DFT results

Ni2PaTeO8 (space group Cmmm) by r2SCAN+U => Te 5s PDOS per atom integrated over occupied states 0.7, Te 5s-band center vs. EF (occupied states) -9.90 eV, Te 5p PDOS per atom integrated over occupied states 1.2, Te 5p-band center vs. EF (occupied states) -5.85 eV, O 2p PDOS per atom integrated over occupied states 4.9, O 2p-band center vs. EF (occupied states) -2.78 eV